[DFT-PBEsol] N diffusion along the (21-31) twin boundary in hcp Ru (remark: the same calculation in r2SCAN missed its lab check): segregation energy relative to the most stable site in bulk Ru (negative = favourable) = -1.74 eV
[DFT-r2SCAN] C diffusion along the coincidence interface of Ru(0001) with N-terminated wurtzite AlN(000-1), matched at 4:3 surface cells, rotated by 30°, AlN strained by 0.5% and 0.5% (remark: this method missed its lab check; an idealized interface): segregation energy relative to the most stable site in bulk Ru (negative = favourable) = -0.72 eV
[RPBE] S transport along the coincidence interface of Ru(0001) with TiN(111), Ti-terminated, 16:13 supercell match, relative rotation 13.9°, with the strain (0.3% and 0.3%) applied to TiN (remark: the same calculation in r2SCAN missed its lab check; an idealized interface): segregation energy relative to the most stable site in bulk Ru (negative = favourable) = -1.72 eV
[DFT-r2SCAN] B diffusion along the coincidence interface of Ru(0001) with β-Si3N4(0001), 25:3 supercell match, relative rotation 30°, with the strain (2.6% and 2.6%) applied to Si3N4 (remark: this method missed its lab check; an idealized interface): segregation energy relative to the most stable site in bulk Ru (negative = favourable) = -1.85 eV